DFT results

Crystal, Case, Method, Remark, Net Ru growth per cycle (100 °C) [atoms/nm²]
"thermal ALD of Ru on Ru(10-15) from Ru(Me-amd)2(CO)2, then H2", "doses: 10 Pa for 2 s then 100 Pa for 10 s, with 5 s purges, Me-amd: N,N'-dimethylacetamidinate", a mean-field microkinetic model on rev-vdW-DF2 (worse than guessing on published processes), "this model missed its lab check; every site acts as a step edge in the model; the precursor already loosens a ligand as it lands; the model has no sink for the precursor's carbon, so any that stays limits growth; by-products leave only because the model's crowding weakens their binding; self-limited growth; not yet steady", 0.15